DFT results

crystal, symmetry, theory, remark, "energy of mixing ΔE_mix (reference states: SiSSe and GeSSe, both in space group P21/c) [meV/atom]"
Ge1 S2 Se2 Si1, P2_1, SCAN, doubtful: it includes the strain energy of another functional's geometry, -1.08